| Crystal | Symmetry | Theory | Result |
|---|---|---|---|
| Ti-Mo compound Ti₅Mo | P4/mmm, No. 123 | r²SCAN | minimum Ti–Mo interatomic distance 2.69 Å; nearest-neighbour spacing d(Ti–Ti) 2.86 Å |
| lithium silver bismuth selenide (LiAg₂Bi₃Se₆) | C2/m, No. 12 | r2SCAN+rVV10 | minimum Li–Se interatomic distance 2.81 Å; minimum Ag–Se interatomic distance 2.84 Å; minimum Bi–Se interatomic distance 2.90 Å |
| thallium lead neptunium chloride (Tl₂PbNpCl₈) | P2/m, No. 10 | r2SCAN+rVV10 | minimum Np–Cl interatomic distance 2.57 Å; minimum Pb–Cl interatomic distance 2.82 Å; minimum Tl–Cl interatomic distance 2.99 Å |
| Nb-Rh-Zn compound NbRhZn | P-62m, No. 189 | r²SCAN | minimum Rh–Zn interatomic distance 2.61 Å; minimum Nb–Rh interatomic distance 2.71 Å |
| indium aluminum oxide (InAlO₃) | R-3, No. 148 | r²SCAN | minimum Al–O interatomic distance 1.89 Å; minimum In–O interatomic distance 2.09 Å |
| zirconium tin oxide (Zr₆Sn₂O) | P4/mnc, No. 128 | r²SCAN | minimum Zr–O interatomic distance 2.25 Å; minimum Zr–Sn interatomic distance 3.05 Å |
| Sc-Ir-Al compound Sc₈IrAl₂ | Immm, No. 71 | r²SCAN | minimum Sc–Ir interatomic distance 2.59 Å; minimum Sc–Al interatomic distance 3.02 Å; nearest-neighbour spacing d(Sc–Sc) 3.06 Å |
| Mg-Nb-Pt compound Mg₃NbPt₁₂ | P4/mmm, No. 123 | r²SCAN | minimum Mg–Pt interatomic distance 2.75 Å; minimum Nb–Pt interatomic distance 2.77 Å; nearest-neighbour spacing d(Pt–Pt) 2.77 Å |
| barium cerium palladium sulfide (BaCe₂PdS₅) | I4/mcm, No. 140 | r²SCAN | minimum Pd–S interatomic distance 2.38 Å; minimum Ce–S interatomic distance 2.68 Å; minimum Ba–S interatomic distance 3.40 Å |
| Cu6NbVTe8 | P-42m | r2SCAN+rVV10 | minimum Cu–Te interatomic distance 2.55 Å; minimum V–Te interatomic distance 2.56 Å; minimum Nb–Te interatomic distance 2.66 Å |
| La7ReBr12 | R-3 | r2SCAN+rVV10 | minimum La–Re interatomic distance 2.80 Å; minimum La–Br interatomic distance 2.97 Å |
| CuNiIO₆ | P4₂nm, No. 102 | r²SCAN | minimum I–O interatomic distance 1.90 Å; minimum Cu–O interatomic distance 1.98 Å; minimum Ni–O interatomic distance 1.98 Å |
| Nb₄SiC₂P | P-6m2, No. 187 | r²SCAN | minimum Nb–C interatomic distance 2.22 Å; minimum Nb–P interatomic distance 2.57 Å; minimum Nb–Si interatomic distance 2.65 Å |
| La-Ru-Ag compound La₅Ru₂Ag₂ | Cmce, No. 64 | r²SCAN | minimum La–Ru interatomic distance 2.81 Å; minimum La–Ag interatomic distance 3.21 Å |
| Ba3SrTe2O9 | P-3m1 | r²SCAN | minimum Te–O interatomic distance 1.94 Å; minimum Sr–O interatomic distance 2.38 Å; minimum Ba–O interatomic distance 2.97 Å |
| Y-Zn-Al compound Y₃Zn₂Al | P4/mmm, No. 123 | r²SCAN | minimum Y–Zn interatomic distance 3.08 Å; minimum Y–Al interatomic distance 3.13 Å |
| Li2AcUF8 | I-4 | r2SCAN+U | minimum Li–F interatomic distance 1.89 Å; minimum U–F interatomic distance 2.40 Å; minimum Ac–F interatomic distance 2.48 Å |
| Ag₃RuI₂F₆ | C2/m, No. 12 | r²SCAN | minimum Ru–F interatomic distance 1.88 Å; minimum Ag–I interatomic distance 2.70 Å |
| ordered Ca₄As₀.₅P₂.₅ | I-4, No. 82 | r²SCAN | minimum Ca–P interatomic distance 2.88 Å; minimum Ca–As interatomic distance 2.94 Å |
| Na2MnSnS4 | C2 | r2SCAN+rVV10 | minimum Mn–S interatomic distance 2.41 Å; minimum Sn–S interatomic distance 2.41 Å; minimum Na–S interatomic distance 2.73 Å |
| UPu2F8 | C2/m | r2SCAN+U | minimum U–F interatomic distance 2.30 Å; minimum Pu–F interatomic distance 2.33 Å |
| gallium vanadium oxide (GaV₂O₅) | C2/c, No. 15 | r2SCAN+U | minimum Ga–O interatomic distance 1.80 Å; minimum V–O interatomic distance 1.85 Å |
| W-Pt compound W₃Pt₁₁ | Amm2, No. 38 | r²SCAN | nearest-neighbour spacing d(Pt–Pt) 2.71 Å; minimum W–Pt interatomic distance 2.72 Å |
| CoMnP₂O₇ | P1, No. 1 | r2SCAN+U | minimum P–O interatomic distance 1.52 Å; minimum Co–O interatomic distance 2.05 Å; minimum Mn–O interatomic distance 2.13 Å |
| Cu₄CoBr₆F | Cm, No. 8 | r2SCAN+U | minimum Cu–F interatomic distance 2.09 Å; minimum Cu–Br interatomic distance 2.39 Å; minimum Co–Br interatomic distance 2.58 Å |
| K2PbO3 | Pnma | r²SCAN | minimum Pb–O interatomic distance 2.03 Å; minimum K–O interatomic distance 2.66 Å |
| strontium zinc silicide (Sr₂ZnSi₃) | Fmmm, No. 69 | r²SCAN | nearest-neighbour spacing d(Si–Si) 2.37 Å; minimum Zn–Si interatomic distance 2.38 Å; minimum Sr–Si interatomic distance 3.30 Å; minimum Sr–Zn interatomic distance 3.35 Å |
| rubidium cobalt manganese sulfide (Rb₂CoMnS₄) | Fddd, No. 70 | r2SCAN+rVV10 | minimum Co–S interatomic distance 2.21 Å; minimum Mn–S interatomic distance 2.22 Å; minimum Rb–S interatomic distance 3.38 Å |
| vanadium chromium aluminum carbide (V₄Cr₂Al₃C₃) | C2/c, No. 15 | r²SCAN | minimum Cr–C interatomic distance 2.00 Å; minimum V–C interatomic distance 2.00 Å; minimum Cr–Al interatomic distance 2.67 Å |
| Ce-Mn-Bi compound Ce₃MnBi₅ | P6₃/mcm, No. 193 | r2SCAN+rVV10 | minimum Mn–Bi interatomic distance 2.95 Å; nearest-neighbour spacing d(Bi–Bi) 3.22 Å; minimum Ce–Bi interatomic distance 3.23 Å |
| calcium iron nitride (Ca₃Fe₃N₅) | P-1, No. 2 | r²SCAN | minimum Fe–N interatomic distance 1.86 Å; minimum Ca–N interatomic distance 2.33 Å |
| Sc2Pd | Pnma | r²SCAN | minimum Sc–Pd interatomic distance 2.67 Å |